Calculated properties

Compound, Space group, System, Functional, Remark, Result
monoclinic O2Zr, "P2_1/c, No. 14", "Mg substituting for Zr neighboring Y substituting for Zr (MgZr–YZr), in its lowest form at each charge", HSE, the pair may not be bound; its two charges lie on unlike sites or axes; not checked against measurements, "charge-state transition level (-/3-) referenced to the VBM 1.63 eV; shift per unit pressure of the (-1/-3) defect level measured from the valence band edge, ET − EV 9 meV/GPa; d(EC − ET)/dp, -1/-3 level -13 meV/GPa"
TiAl3, I4/mmm, Be on Ti's site, r²SCAN, not checked against measurements, heat of solution of beryllium (references: bulk Be and bulk Ti) 3.14 eV
clean Mo(110), -, "F atom (bonded to Ta, and to 2 Mo of the surface) of intact adsorbed TaF5, coverage 0.89 per nm²", PBEsol ΔSCF on r2SCAN+rVV10 geometries, "its lab check passed, but had no case like this; partly dissociated, with a bond stretched by over 18%", F 1s core-level binding energy relative to EF (calibrated against one experimental peak) 684.52 eV
SiH2I2* → SiHI2* + H* step on Si-terminated TaSi2(10-12) at a CH3 precoverage of 7.9 nm⁻², -, 1.53 nm² cell, harmonic transition-state theory on r2SCAN+rVV10//rev-vdW-DF2, the same calculation in rev-vdW-DF2 missed its lab check on clean surfaces' barriers; the layer has a lower arrangement that the search missed; the surface itself rearranges; the saddle is mainly another motion than the bond's breaking, "log10 of the reactive sticking coefficient at 300 °C, neglecting site blocking by the layer -4.7"
O2Si, -, "recoiling Si atom, α-quartz structure, bonded to 4 O, 180-atom cell at 0 K, kicked along [-0.06 -0.94 1 0.29], 48° from pointing at a bonded neighbour, on a line that passes 1.2 Å from the O atom 1.1 Å ahead, one trajectory after a recoil of 35.7 eV", PBEsol on r2SCAN geometries, not checked against measurements, total formation energy of the relaxed residual defects 11.26 eV
GaN, -, "Al substituting for Ga neighboring Be at an interstitial site (Al_{Ga}–Be_{i}), charge +2, Cs symmetry, local vibrational mode: the 2nd highest of 10 found about its light atoms", RPBE at r2SCAN's lattice, further local modes may be missing, harmonic frequency 819 cm⁻¹
amorphous In-Ga oxide (In:Ga = 1:2), -, O atom (of those within 4 Å) whose 1s level changes most at an O vacancy (charge +2), r2SCAN with half a core hole, such values missed their lab check; a learned potential made the glass; some sites include a lasting rearrangement of the glass, "ΔE_onset (O K-edge XAS, same atom with defect minus without, max over 37 sites) 0.81 eV; standard deviation (1σ) of the O K-edge absorption onset shift over 37 sites 0.52 eV; O K-edge XANES onset-energy shift relative to the defect-free host at the same atom, averaged over the 8 sites coordinated by 3 Ga 0.24 eV; O K-edge XAS onset shift vs. the same atom without the defect (mean of the 5 sites with 2 In and 1 Ga nearest neighbors) -0.35 eV; O K-edge XAS onset shift vs. the same atom without the defect (mean of the 6 sites with 2 In and 2 Ga nearest neighbors) 0.14 eV; O K-edge XAS onset shift vs. the same atom without the defect (mean of the 16 sites with 1 In and 2 Ga nearest neighbors) -0.03 eV"
the reaction cyclo[C(CH3)N(CH3)SiH2N(CH3)]* → cyclo[C(CH3)N(CH3)SiHN(CH3)]* + H* on Ni/Si-terminated NiSi(010) (axes b < a < c), -, -, harmonic transition-state theory on RPBE//rev-vdW-DF2, -, "log10 of the forward rate constant in s⁻¹ at 200 °C 9.1; log10 of the forward rate constant in s⁻¹ at 300 °C 9.8; log10 of the forward rate constant in s⁻¹ at 400 °C 10.4; log10 of the reverse rate constant in s⁻¹ at 300 °C, per site at unit coverages 8.0"
tetragonal PbTiO3(001) thin film (space group P4mm) with iridium (001) top and bottom electrodes shorted together, -, "16 cation planes thick, ending in TiO2 below and PbO above, fcc Ir strained to fit the film, abrupt single-domain model", PBEsol on r2SCAN+rVV10 geometries, "not checked against measurements; carriers spilled into the film in r2SCAN+rVV10, so barriers and fields reflect a pinned band edge, not the interface; such voltages were far off in lab checks, mostly with the wrong sign", (φn^top − φn^bottom)/e at zero displacement field 0.74 V
"ZrSSe (S/Zr/Se, bottom to top) atop monolayer HfSe2, AbC AcB stacking", -, "sites lettered from the bottom, anions in capitals, strained to a common lattice", optB86b-vdW, not checked against measurements; sensitive to the choice of valence shells, interlayer spacing d (between the facing atomic planes) 3.060 Å
freestanding AlN thin film with (0001) orientation and 7 cation layers derived from the wurtzite structure (P63mc), -, "2×2 cell, with 3 × (OH⁻ added on the positive face and H⁺ added on the negative face), doped with 1 Y for Al per 33 Å² cell, dopants in the outermost cation layer at the polarization's negative face", r2SCAN+rVV10, not checked against measurements; includes a lasting rearrangement of the host, average effective coordination number of Y 2.9; mean Y–ligand bond length 2.107 Å; mean net atomic charge of Y from Bader analysis 1.88 e; average change in the vectors between bonded atoms far from any dopant 0.00 Å
clean α-Al2O3(0001), -, "Ta atom (bonded to 5 N) of intact adsorbed Ta(NMe2)5, coverage 0.73 per nm²", r2SCAN on r2SCAN+rVV10 geometries, "partly dissociated, with a bond stretched by over 18%; at best metastable, as a reacted form is lower", "ground-state Bader charge of Ta 2.48 e; final-state partial charge on Ta from Bader analysis, including the charge of the core hole 2.18 e; increase in the adsorbate's Bader electron population with the core hole (an overestimate of the charge transfer) 0.14"
bare W(110), -, "surface W atom (bonded to 10 W, and to C and Cu of the adsorbate; level with the adsorbate-free surface's top heavy atom) beside the adsorbed product of the step Cu(acac)2 → Cu(acac)* + acac*, coverage 0.88 per nm²", r2SCAN ΔSCF on r2SCAN+rVV10 geometries, "its lab check passed, but had no case like this; the product may have lower forms", W 4f7/2 core-level binding energy relative to EF (calibrated against one experimental peak) 31.19 eV; W 4f7/2 binding energy shift relative to the substrate peak -0.20 eV; ΔBE_initial(W 4f7/2) vs. substrate peak -0.09 eV; final-state contribution to the W 4f7/2 core-level shift relative to the substrate peak -0.11 eV
rutile GeO2, P42/mnm, "W on Ge's site next to a vacancy of Ge, in the lowest form on its migration path", r²SCAN, not checked against measurements, "relaxation volume of the defect with charge -2, electron chemical potential at the VBM 11.2 Å3; relaxation volume for q = -2, EF at the CBM -5.3 Å3"
adsorbate-free wurtzite-structure ZnO(10-10), -, "ordered monolayer of the phosphonic acid C11H25O3P (R-PO(OH)2 → RPO3H* + H*, R = undecyl, H* on a surface anion)", r2SCAN+rVV10 on rev-vdW-DF2 geometries, "not checked against measurements; a small difference, which magnifies errors; at one density or more, protons moved, so the layer isn't quite the equation's product", reaction energy per additional molecule as coverage goes from 2.39 to 2.98 nm⁻² (negative if favourable) -4.1 eV
Zr–O bond cleavage in Zr(OH)3-OZr(OH)3 (a cluster model of ZrO2) by HF2⁻ in aqueous solution, -, "2 further explicit waters, etchant at 1 mol/L, a path on which the metal first binds the new group", ωB97M-V/SMD//B3LYP-D4, "this method missed its lab check; the change with temperature is unreliable; the metal has fewer neighbors than in many solids, so may react far more easily than its film; the metal may hold too few waters; ωB97M-V's barriers on metals are below measured ones; forms with a further bridge, which can be much lower, were left out", Δ‡G at 80 °C (greatest increase from the reactants or any preceding local minimum) 62.3 kJ mol⁻¹; common logarithm of the transition-state theory (TST) rate per bond per second in 1 molar etchant at 80 °C 3.7
zinc-blende GaAs, F-43m, "Mg on Ga's site next to interstitial H, charge -1, spin 1/2, about Cs symmetry, nucleus: As with 3 Ga at 2.41 to 2.42 Å, 1 H at 2.55 Å and 1 Mg at 2.55 Å, 2.55 Å from the atom with the most spin", r2SCAN on HSE06 geometries, this charge is never the stable one; not fully relaxed, ⁷⁵As nuclear quadrupole coupling constant -99.7 MHz; Voronoi spin population of the atom 0.016 electrons
bare (10-10) surface of AlN, -, "ordered monolayer of the sulfonic acid C8H18O3S (R-SO3H → RSO3* + H*, R = octyl, H* on a surface anion), 3.24 molecules per nm², 1 per cell", rev-vdW-DF2, this kind of calculation missed its lab check, "z_max(molecules) − z_max(uncoated surface), excluding H atoms 9.2 Å"
solid Zr(C6H6NO)2(OiPr)2 (C6H6NO has SMILES Cc1cccc([O-])n1), -, "molecular crystal, space group P21/c, 8 formula units per primitive cell, hypothetical packing copied from the Ti analogue", PBE0-D4//rev-vdW-DF2, the same calculation in rev-vdW-DF2 missed its lab check on differences between like compounds, static sublimation energy without vibrational contributions 119.4 kJ mol⁻¹; heat of sublimation at 298 K (approximated as static energy − 2RT) 114.5 kJ mol⁻¹; ΔE_disp (D4 part of the static sublimation energy) 126.0 kJ mol⁻¹
HfN, Fm-3m, "in tension along [111], other stresses relaxed", GGA-PBEsol, the same calculation in r2SCAN missed its lab check; in r2SCAN an instability sets in before the peak, ideal strength in tension (first peak of the true stress vs. strain curve) 97.7 GPa
amorphous 1:3:2 indium-gallium-zinc oxide, -, "Ga atom (bonded to 5 O; 3.58 Å from the defect) at an O vacancy holding one H (charge -1; as H on metal; the missing O was bonded to 2 Ga and 2 Zn; nearest metals Ga at 1.8 Å, Zn at 2.2 Å, Ga at 2.4 Å, Zn at 3.3 Å and Ga at 3.6 Å)", r²SCAN, "such values missed their lab check; a learned potential made the glass; metals trap two of the electrons, and in HSE06 such forms are almost never as stable as charge +1", gallium-71 quadrupolar coupling C_Q -13.5 MHz; η (EFG) 0.18
polar orthorhombic (Pca21) HfO2 with uncompensated vacancies on 3.12% of the O sites, -, "(111) film at 0% biaxial strain, Hf32O62 cell, uniform polarization reversal with the polar and spacer layers swapping roles", r2SCAN+rVV10, not checked against measurements, "energy offset of the reversed-polarization state from the starting state, without dopant migration 14.7 meV per formula unit; Ps = ΔP/2 along the c axis 54.7 μC/cm2; spontaneous polarisation normal to the film surface, Ps,⊥ 31.9 μC/cm2"
gas-phase ligand exchange Cu(acac)2 + Al(CH3)3 → Cu(acac)(CH3) + Al(acac)(CH3)2, -, acac: acetylacetonate, ωB97X-D3(BJ), -, "length of the reacting Cu–O bond in the first reactant 1.92 Å; Mayer bond order of the reacting Cu-O bond in the first reactant 1.16; Hirshfeld charge of Cu in the first reactant 0.65 e; bond distance d(Al–C) (reactant 2, reacting bond) 1.96 Å; Al–C Mayer bond order in the second reactant (reacting bond) 1.05; Hirshfeld (stockholder) charge of aluminum in the second reactant 0.59 e"
Ga-As cleavage by aqueous acetic acid in a Ga(OH)2(H2O)-AsH2 cluster representing GaAs, -, "3 further explicit waters, etchant at 1 mol/L, a path on which the metal first binds the new group", B3LYP-D4/C-PCM, "this method missed its lab check; the metal has fewer neighbors than in many solids, so may react far more easily than its film; the metal may hold too few waters; ωB97M-V's barriers on metals are below measured ones", "Gibbs free energy rise ΔG (25 °C, between the two barrier-defining points of ωB97M-V) 66.5 kJ mol⁻¹"